Compound; Symmetry; System; Method; Remark; Result
CsAg3Se2; C2/m; holes; r2SCAN with spin–orbit coupling; The undoped crystal's own electrons and holes change the coefficient by 10 μV/K or more up to 10¹⁸ per cm³ at 600 K and up to 10¹⁹ at 900 K, and the second set's often at heavier doping and lower temperature too. Those values, of which some even have their sign reversed, hang on the gap, and on giving electrons and holes the same relaxation time. r2SCAN usually makes a gap too narrow. HSE06 gives these bands a gap of 0.94 eV; "Seebeck coefficient at 300 K (doping 1e+18 per cm³) 549 μV/K; Seebeck coefficient at 300 K (doping 1e+19 per cm³) 352 μV/K; Seebeck coefficient at 300 K (doping 1e+20 per cm³) 164 μV/K; Seebeck coefficient at 300 K (doping 1e+21 per cm³) 47 μV/K"
Ca3Si9B36C; No. 160; hole-type charge carriers; r2SCAN with spin–orbit coupling; -; "Seebeck coefficient at 300 K (doping 1e+18 per cm³) 569 μV/K; Seebeck coefficient at 300 K (doping 1e+19 per cm³) 372 μV/K; Seebeck coefficient at 300 K (doping 1e+20 per cm³) 184 μV/K; Seebeck coefficient at 300 K (doping 1e+21 per cm³) 38 μV/K"
WO2(TeO3); No. 9; hole-type charge carriers; r2SCAN with spin–orbit coupling; -; "Seebeck coefficient at 300 K (doping 1e+18 per cm³) 577 μV/K; Seebeck coefficient at 300 K (doping 1e+19 per cm³) 381 μV/K; Seebeck coefficient at 300 K (doping 1e+20 per cm³) 206 μV/K; Seebeck coefficient at 300 K (doping 1e+21 per cm³) 86 μV/K"
C12H24MgO2; No. 2; hole-type charge carriers; r2SCAN with spin–orbit coupling; The holes are so heavy that they may hop rather than move in bands, which the calculation assumes; "Seebeck coefficient at 300 K (doping 1e+18 per cm³) 690 μV/K; Seebeck coefficient at 300 K (doping 1e+19 per cm³) 491 μV/K; Seebeck coefficient at 300 K (doping 1e+20 per cm³) 290 μV/K; Seebeck coefficient at 300 K (doping 1e+21 per cm³) 67 μV/K"
AgSbTeO6; No. 163; hole-type charge carriers; HSE06 with spin–orbit coupling; -; "Seebeck coefficient at 300 K (doping 1e+18 per cm³) 768 μV/K; Seebeck coefficient at 300 K (doping 1e+19 per cm³) 570 μV/K; Seebeck coefficient at 300 K (doping 1e+20 per cm³) 372 μV/K; Seebeck coefficient at 300 K (doping 1e+21 per cm³) 174 μV/K"
Mg3In2F8; No. 12; hole-type charge carriers; HSE06 with spin–orbit coupling; -; "Seebeck coefficient at 300 K (doping 1e+18 per cm³) 577 μV/K; Seebeck coefficient at 300 K (doping 1e+19 per cm³) 379 μV/K; Seebeck coefficient at 300 K (doping 1e+20 per cm³) 189 μV/K; Seebeck coefficient at 300 K (doping 1e+21 per cm³) 48 μV/K"
magnesium carbodiimide; No. 194; n-type carriers; r2SCAN with spin–orbit coupling; -; "Seebeck coefficient at 300 K (doping 1e+18 per cm³) -579 μV/K; Seebeck coefficient at 300 K (doping 1e+19 per cm³) -381 μV/K; Seebeck coefficient at 300 K (doping 1e+20 per cm³) -193 μV/K; Seebeck coefficient at 300 K (doping 1e+21 per cm³) -60 μV/K"
GaNbO4; I-4; holes; HSE06 with spin–orbit coupling; The holes are so heavy that they may hop rather than move in bands, which the calculation assumes; "Seebeck coefficient at 300 K (doping 1e+18 per cm³) 835 μV/K; Seebeck coefficient at 300 K (doping 1e+19 per cm³) 636 μV/K; Seebeck coefficient at 300 K (doping 1e+20 per cm³) 438 μV/K; Seebeck coefficient at 300 K (doping 1e+21 per cm³) 240 μV/K"
SrSnSiS4; No. 11; hole-type charge carriers; HSE06 with spin–orbit coupling; -; "Seebeck coefficient at 300 K (doping 1e+18 per cm³) 530 μV/K; Seebeck coefficient at 300 K (doping 1e+19 per cm³) 334 μV/K; Seebeck coefficient at 300 K (doping 1e+20 per cm³) 160 μV/K; Seebeck coefficient at 300 K (doping 1e+21 per cm³) 68 μV/K"
K3Si(NO3)F6; No. 194; hole-type charge carriers; HSE06 with spin–orbit coupling; The holes are so heavy that they may hop rather than move in bands, which the calculation assumes; "Seebeck coefficient at 300 K (doping 1e+18 per cm³) 694 μV/K; Seebeck coefficient at 300 K (doping 1e+19 per cm³) 495 μV/K; Seebeck coefficient at 300 K (doping 1e+20 per cm³) 297 μV/K; Seebeck coefficient at 300 K (doping 1e+21 per cm³) 102 μV/K"
barium indium oxide; No. 46; hole-type charge carriers; r2SCAN with spin–orbit coupling; -; "Seebeck coefficient at 300 K (doping 1e+18 per cm³) 528 μV/K; Seebeck coefficient at 300 K (doping 1e+19 per cm³) 329 μV/K; Seebeck coefficient at 300 K (doping 1e+20 per cm³) 134 μV/K; Seebeck coefficient at 300 K (doping 1e+21 per cm³) 18 μV/K"
BaAgF5; No. 2; n-type carriers; r2SCAN with spin–orbit coupling; "The undoped crystal's own electrons and holes change the coefficient by 10 μV/K or more up to 10¹⁹ per cm³ at 900 K, and the second set's often at heavier doping and lower temperature too. Those values hang on the gap, and on giving electrons and holes the same relaxation time. r2SCAN usually makes a gap too narrow. HSE06 gives these bands a gap of 2.98 eV; The electrons are so heavy that they may hop rather than move in bands, which the calculation assumes"; "Seebeck coefficient at 300 K (doping 1e+18 per cm³) -787 μV/K; Seebeck coefficient at 300 K (doping 1e+19 per cm³) -588 μV/K; Seebeck coefficient at 300 K (doping 1e+20 per cm³) -390 μV/K; Seebeck coefficient at 300 K (doping 1e+21 per cm³) -190 μV/K"
LaBiO4; No. 15; hole-type charge carriers; r2SCAN with spin–orbit coupling; The undoped crystal's own electrons and holes change the coefficient by 10 μV/K or more up to 10¹⁸ per cm³ at 900 K, and the second set's often at heavier doping and lower temperature too. Those values hang on the gap, and on giving electrons and holes the same relaxation time. r2SCAN usually makes a gap too narrow. HSE06 gives these bands a gap of 2.49 eV; "Seebeck coefficient at 300 K (doping 1e+18 per cm³) 722 μV/K; Seebeck coefficient at 300 K (doping 1e+19 per cm³) 524 μV/K; Seebeck coefficient at 300 K (doping 1e+20 per cm³) 329 μV/K; Seebeck coefficient at 300 K (doping 1e+21 per cm³) 159 μV/K"
Ti2TlC; P63/mmc; electrons; r2SCAN with spin–orbit coupling; The undoped crystal's own electrons and holes change the coefficient by 10 μV/K or more up to 10²¹ per cm³ at 300 K, up to 10²¹ at 600 K and up to 10²¹ at 900 K, and the second set's often at heavier doping and lower temperature too. Those values, of which some even have their sign reversed, hang on the overlap, and on giving electrons and holes the same relaxation time. r2SCAN can close a real gap. HSE06 gives these bands no gap; "Seebeck coefficient at 300 K (doping 1e+18 per cm³) 10 μV/K; Seebeck coefficient at 300 K (doping 1e+19 per cm³) 10 μV/K; Seebeck coefficient at 300 K (doping 1e+20 per cm³) 10 μV/K; Seebeck coefficient at 300 K (doping 1e+21 per cm³) 9 μV/K"
YBiV2O8; I-4m2; holes; HSE06 with spin–orbit coupling; -; "Seebeck coefficient at 300 K (doping 1e+18 per cm³) 577 μV/K; Seebeck coefficient at 300 K (doping 1e+19 per cm³) 381 μV/K; Seebeck coefficient at 300 K (doping 1e+20 per cm³) 198 μV/K; Seebeck coefficient at 300 K (doping 1e+21 per cm³) 64 μV/K"
Cu2CdGeS4; I-42m; electrons; HSE06 with spin–orbit coupling; -; "Seebeck coefficient at 300 K (doping 1e+18 per cm³) -276 μV/K; Seebeck coefficient at 300 K (doping 1e+19 per cm³) -109 μV/K; Seebeck coefficient at 300 K (doping 1e+20 per cm³) -30 μV/K"
LiScO2; I41/amd; holes; HSE06 with spin–orbit coupling; -; "Seebeck coefficient at 300 K (doping 1e+18 per cm³) 710 μV/K; Seebeck coefficient at 300 K (doping 1e+19 per cm³) 512 μV/K; Seebeck coefficient at 300 K (doping 1e+20 per cm³) 317 μV/K; Seebeck coefficient at 300 K (doping 1e+21 per cm³) 144 μV/K"
Ba3In2O5Se; No. 123; hole-type charge carriers; HSE06 with spin–orbit coupling; -; "Seebeck coefficient at 300 K (doping 1e+18 per cm³) 527 μV/K; Seebeck coefficient at 300 K (doping 1e+19 per cm³) 329 μV/K; Seebeck coefficient at 300 K (doping 1e+20 per cm³) 140 μV/K; Seebeck coefficient at 300 K (doping 1e+21 per cm³) 56 μV/K"
orthorhombic tin(II) tungstate; -; n-type carriers; HSE06 with spin–orbit coupling; -; "Seebeck coefficient at 300 K (doping 1e+18 per cm³) -609 μV/K; Seebeck coefficient at 300 K (doping 1e+19 per cm³) -411 μV/K; Seebeck coefficient at 300 K (doping 1e+20 per cm³) -215 μV/K; Seebeck coefficient at 300 K (doping 1e+21 per cm³) -60 μV/K"
yttrium cyanamide; No. 167; hole-type charge carriers; r2SCAN with spin–orbit coupling; -; "Seebeck coefficient at 300 K (doping 1e+18 per cm³) 775 μV/K; Seebeck coefficient at 300 K (doping 1e+19 per cm³) 576 μV/K; Seebeck coefficient at 300 K (doping 1e+20 per cm³) 378 μV/K; Seebeck coefficient at 300 K (doping 1e+21 per cm³) 182 μV/K"
BaLa2PtO5; P4/mbm; holes; HSE06 with spin–orbit coupling; -; "Seebeck coefficient at 300 K (doping 1e+18 per cm³) 671 μV/K; Seebeck coefficient at 300 K (doping 1e+19 per cm³) 473 μV/K; Seebeck coefficient at 300 K (doping 1e+20 per cm³) 281 μV/K; Seebeck coefficient at 300 K (doping 1e+21 per cm³) 124 μV/K"
Ba3ZnON2; No. 123; hole-type charge carriers; HSE06 with spin–orbit coupling; -; "Seebeck coefficient at 300 K (doping 1e+18 per cm³) 547 μV/K; Seebeck coefficient at 300 K (doping 1e+19 per cm³) 353 μV/K; Seebeck coefficient at 300 K (doping 1e+20 per cm³) 184 μV/K; Seebeck coefficient at 300 K (doping 1e+21 per cm³) 91 μV/K"
BiInO4; No. 13; n-type carriers; HSE06 with spin–orbit coupling; -; "Seebeck coefficient at 300 K (doping 1e+18 per cm³) -267 μV/K; Seebeck coefficient at 300 K (doping 1e+19 per cm³) -102 μV/K; Seebeck coefficient at 300 K (doping 1e+20 per cm³) -26 μV/K"
NASICON-type KSn2(PO4)3; -; hole-type charge carriers; r2SCAN with spin–orbit coupling; The holes are so heavy that they may hop rather than move in bands, which the calculation assumes; "Seebeck coefficient at 300 K (doping 1e+18 per cm³) 780 μV/K; Seebeck coefficient at 300 K (doping 1e+19 per cm³) 581 μV/K; Seebeck coefficient at 300 K (doping 1e+20 per cm³) 383 μV/K; Seebeck coefficient at 300 K (doping 1e+21 per cm³) 182 μV/K"